| Formula | Symmetry | Case | Functional | Remark | Result |
|---|---|---|---|---|---|
| kesterite-type Cu2ZnGeTe4 | - | -1.5% biaxial strain parallel to (001) | DFT (PBEsol) | without LO-TO splitting | highest phonon wavenumber at q = 0 (without LO–TO splitting) 216 1/cm |
| Zr2CTe | P63/mmc | - | DFT (PBEsol) | - | min. optical phonon freq. at Γ (imag. as negative) 93.90 1/cm; basal-plane resistivity due to electron-phonon scattering at room temperature 13.62 μΩ cm; ρ_c (phonon-limited, 300 K) 18.53 μΩ cm; EPC constant λ 0.159; conduction-electron mean free path at room temperature 18.89 nm |
| ZrNbGe2Sb2 | P4mm | -2% biaxial strain parallel to (001) | MACE-MPA-0 (machine-learned potential) | - | strain energy per atom 14.96 meV atom⁻¹; mean in-plane stress (negative in compression) -6.155 GPa |
| silver tetracyanoborate | P-43m | ε = +2.25% along [111], all other strain components zero | HSE06+BSE | - | E_B of the lowest-lying direct exciton 1.891 eV; photon energy of the first optically allowed exciton resonance 4.325 eV; n_BSE(589 nm) 1.659 |
| Mg5Y3 | I4/mmm | constrained to the Mg5Sc3 lattice | hybrid DFT (HSE06) | - | computed VBM–CBM gap 0.00 eV |
| PbMoF6 | R-3 | - | hybrid DFT (HSE06) | - | highest spin moment of any atom 1.290 Bohr magnetons |
| ScIn2Al | I-4m2 | - | AM05 | - | formation enthalpy -0.30 eV per atom |
| Mg2SiTe3Se | Cm | - | DFT (PBEsol) | - | hole effective mass (harmonic mean over directions) 0.652 m_0; Hill shear modulus 9.04 GPa; E_VRH 24.05 GPa; maximum phonon frequency at Γ (simulation cell) 393.6 1/cm; energy of mixing ΔE_mix (reference states: Mg2SiSe4 and Mg2SiTe4, both in space group I-42m) 5.972 meV atom⁻¹; VRH Poisson's ratio 0.331 |
| ordered CaTe0.25Se0.75 | R-3m | - | PET-MAD-S 1.6+D3(BJ) (machine-learned potential) | - | C44 41.35 GPa; VRH Poisson's ratio 0.226; polycrystalline longitudinal sound velocity 4.824 km s⁻¹; transverse acoustic velocity v_T in polycrystalline form 2.872 km s⁻¹; elastic-constant Debye temperature T_D 315.0 K |
| ScGaAl2N4 | Cmmm | - | RPA@r²SCAN | - | formation enthalpy -1.19 eV per atom |
| Ti3MoSi2 | Cmmm | - | PET-OMAD-S (machine-learned potential) | - | volume per atom 14.6 Å³ per atom |
| VMo5 | Cmmm | - | DFT (r2SCAN) | - | lattice parameter along the a axis 4.414 angstrom; b 9.362 angstrom; cell length c 4.418 angstrom; theoretical density 9.653 g/cm³; average nearest-neighbour interatomic distance 2.699 angstrom |
| PtTe | R3m | - | optB88-vdW | - | DOS near E_F (about ±0.2 eV) 0.484 states/eV per atom |
| Y3ZnAlIn | I4/mmm | - | DFT (PBEsol) | - | volume per atom 23.4 Å³ per atom |
| In2Al2NSb3 | P-4m2 | - | DFT (PBEsol) | without LO-TO splitting | highest phonon wavenumber at q = 0 (without LO–TO splitting) 342 1/cm |
| HfZrNi2 | Amm2 | - | SevenNet-l3i5 (machine-learned potential) | - | formation enthalpy -0.50 eV per atom |